Simulation summary

With DFT (r2SCAN), we obtain for MgTi2Pt2CuZn2 (space group P-4m2, tetragonal) a unit-cell parameter a of 4.353 Å and a length of lattice vector c of 6.200 Å. Calculations on a (100)-oriented film of CaFeNiAs2 (about 8 Å thick, with Bi for the outermost As) with DFT-PBEsol yield a density of states within about 0.2 eV of the Fermi energy of 0.700 states/eV per atom, a spin polarisation near the Fermi level of 1.00 % and a maximum atom-resolved spin moment of 2.265 Bohr magnetons. Calculations on ordered Hf0.25Zr0.25Ti1.5Mn (space group I4/mmm, tetragonal) with HISS yield a theoretical band gap E_g of 0.00 eV. Calculations on Ti2VSi2 (space group P4/mbm, tetragonal) with mBEEF yield a formation energy per atom of -0.68 eV per atom. With DFT (r2SCAN), we obtain for molybdenum replacing titanium in TiNi2ZnAl4 (space group I4/mmm, tetragonal) (1 in 4) a density of states within about 0.4 eV of the Fermi energy of 0.330 states/eV per atom. Calculations on Mg3YSc3 (space group P63/m, hexagonal) with DFT-PBEsol (remark: without LO-TO splitting) yield a maximum zone-center phonon frequency (no LO-TO splitting) of 230 cm-1. Calculations on neutral lanthanum on the gallium site in LaIr2Ga2 (space group I4/mmm, tetragonal) (25-atom cell) with HSE12s yield a density of states within about 0.4 eV of the Fermi energy of 0.338 states/eV per atom. With hybrid DFT (HSE06), we obtain for Hf3Zr3Fe8In2 (space group Cm) a density of states within about 0.4 eV of the Fermi energy of 0.428 states/eV per atom and a formation energy referenced to the R-3m phases of Hf3Fe4In and Zr3Fe4In of -7.477 meV/atom. With DFT (r2SCAN), we obtain for the (100) surface plane of ordered Cd0.4Hg0.4Zn0.2Te (space group I-4m2, tetragonal) (6.8 Å film) a conduction band minimum below the vacuum level of 3.89 eV. Calculations on LaGe (space group Cmcm) with DFT (r2SCAN) yield a formation energy per atom of -0.95 eV per atom. With DFT (LDA), we obtain for G-phase MnAl12 a density of states within about 0.4 eV of the Fermi energy of 0.314 states/eV per atom. Calculations on Mg2BiAsO6 (space group Cmcm, orthorhombic) with DFT (r2SCAN) yield a theoretical max. energy gap near E_F of 4.079 eV and a theoretical energy of the lowest unoccupied state relative to the highest occupied state of 4.079 eV. Calculations on arsenic replacing tellurium in Rb5NaO2Te (space group P4/mmm, tetragonal) (1 in 4) with AM05 (remark: doubtful) yield a theoretical max. energy gap near E_F of 0.671 eV. With hybrid DFT (HSE06), we obtain for Hf3ZrNi4Ga2BiSb (space group C2, monoclinic) a formation energy per atom of -0.71 eV per atom. Calculations on neutral interstitial gallium in Y6GaAs2Se3 (space group C2/m, monoclinic) (36-atom cell, from the pure elements) with DFT (LDA) (remark: doubtful: it includes the strain energy of another functional's geometry) yield a formation enthalpy of 1.06 eV. With r²SCAN+D3(BJ)-ATM, we obtain for a neutral vacant sulfur site (6-fold site) in Ba6ZrS8 (space group Fm-3m, cubic) (30-atom cell) (remark: doubtful) a theoretical max. energy gap near E_F of 1.946 eV.